Computed values

Ba1 Hf1 S4 Sr1 (space group P2₁/m) was studied in MACE-MPA-0 (machine-learned potential), where its ΔE_f equals -1.86 eV/atom. Bi3 Cs3 S1 Se3 Te2 (space group Cm) was studied in DFT (PBEsol) (remark: without LO-TO splitting), where its highest phonon wavenumber at q = 0 (without LO–TO splitting) equals 191 cm^-1. Within HISS, C1 Ge13 (space group I4̄m2) (biaxially strained by +2% in the (001) plane) (remark: doubtful) is found to have a calculated smallest direct gap of 0.381 eV. Within DFT (PBEsol), Cu5 Si1 Sn1 (space group P4/mmm) is found to have a softest optical mode frequency at q = 0 (negative if unstable) of 73.30 cm^-1. Within LAK, Ba3GeN (space group Pm-3m) is found to have a volume of 33.6 Å3/atom. Cs1 Rb1 Se4 Y2 (space group P6̄m2) was studied in mBJ, where its calculated band gap equals 2.76 eV. Within optB88-vdW, Ge3 Pb1 Si2 (space group P3m1) is found to have a ΔE_f of 0.22 eV/atom. selenious anhydride (SeO₂) (space group C2/c) was studied in rVV10 (remark: without LO-TO splitting), where its highest phonon wavenumber at q = 0 (without LO–TO splitting) equals 689 cm^-1. Within DFT (PBEsol), Hf2N2Se (space group P63/mmc) (+1.5% biaxial strain in the (0001) plane, other dimensions held) is found to have a calculated band gap of 0.54 eV. Within r2SCAN+SOC, Ge1 Mo1 Si1 (space group C2/c) (same cell size and shape as TiGeSi) is found to have a density of states within about 0.2 eV of the Fermi energy of 0.144 states/eV per atom. Nb1 Se2 Te2 W1 (space group P6̄m2) was studied in rVV10 (remark: without LO-TO splitting), where its highest phonon wavenumber at q = 0 (without LO–TO splitting) equals 268 cm^-1. ScTe (space group P-6m2) was studied in HSE12+SOC, where its density of states within about 0.2 eV of the Fermi energy equals 0.914 states/eV per atom and its average v_F equals 3.878 10⁵ m/s. Within HSE06 hybrid DFT, ordered Ga₀.₅Al₀.₅N (space group R3m) (-0.5% strain applied along the [112̄0] axis) is found to have a calculated band gap of 4.01 eV. Au1 C1 Fe1 Sc2 (space group P4/mmm) (4 GPa) was studied in PBEsol+DMFT, where its largest persistent d-electron local moment in the paramagnet equals 0.408 μ_B, its maximum instantaneous local moment of a d shell equals 1.799 μ_B and its quasiparticle mass renormalization equals 1.339. Within GLLB-SC, Cd1 Pb1 S1 Se1 (space group P3m1) is found to have a calculated band gap of 2.40 eV. Au2 Cu1 Ni1 Sn2 (space group Immm) (4 GPa) was studied in r2SCAN meta-GGA, where its softest optical mode frequency at q = 0 (negative if unstable) equals 54.38 cm^-1. Within r2SCAN meta-GGA, As3 Ga1 In4 P2 (space group Imm2) is found to have a largest Ga–ligand distance in the first coordination shell of 2.492 Å. Cu2 O4 Si1 (space group I4̄2d) (+1.6% (001) biaxial strain, out-of-plane dimension fixed) was studied in r2SCAN+D4, where its density of states within about 0.4 eV of the Fermi energy equals 0.400 states/eV per atom, its electron spin polarization in an energy window around E_F equals -80.41 %, its max. atomic spin moment m_s equals 0.701 μ_B, its strain energy per atom equals 5.772 meV per atom and its mean in-plane stress (negative in compression) equals 5.038 GPa. HfTiW (space group Imma) was studied in SCAN, where its density of states within about 0.2 eV of the Fermi energy equals 1.537 states/eV per atom. Cd1 Pb2 S5 Sn2 (space group R3̄m) was studied in WC, where its ΔE_f equals -0.58 eV/atom. Co1 Fe2 Ni1 P4 Pd4 (space group I4̄2m) (applied [100]–[001] shear of +2.25%) was studied in MACE-MPA-0 (machine-learned potential), where its strain energy per atom equals 1.063 meV per atom and its shear stress component equals 1.188 GPa. Within DFT (PBEsol), Ni6 W1 Zn1 (space group P4/mmm) (+2% (001) biaxial strain, out-of-plane dimension fixed) (remark: without LO-TO splitting) is found to have a highest phonon wavenumber at q = 0 (without LO–TO splitting) of 264 cm^-1. As1 Cu1 In2 Te2 (space group I4̄m2) was studied in B3PW91, where its calculated smallest direct gap equals 0.766 eV. Within r2SCAN meta-GGA, As1 B5 Bi2 P2 (space group C2) (10 GPa) is found to have a largest Bi–ligand distance in the first coordination shell of 2.299 Å and a dilatation ΔV/V of -6.761 %.